Crystal & Space group & Method & Result \\
\hline
Pt$_2$Mo$_2$TiTa$_3$ & I4mm & mBEEF & density of states within about 0.2 eV of the Fermi level 0.703 states/eV per atom \\
MgCd$_4$S$_3$Te$_2$ & Cm & MACE-MPA-0 (machine-learned potential) & bulk modulus 43 GPa \\